First-principles data

HSE06, on the structure from r2SCAN, of the electrons alone gives K3CoF6 in No. 225 a refractive index in HSE06 of 1.444 and a birefringence in HSE06 of 0.000.
HSE06, on the structure from r2SCAN, of the electrons alone gives double perovskite Ba2ScSbO6 a refractive index in HSE06 of 1.999 and a birefringence in HSE06 of 0.000.